compound & space group & functional & volume [Å³ per atom] \\
\hline
InSnSb & P3m1, No. 156 & HSE06 & 29.3 \\